According to r2SCAN, triclinic Nb1 O8 Ta2 W1 [#2] has a volume of 12 Å³ per atom.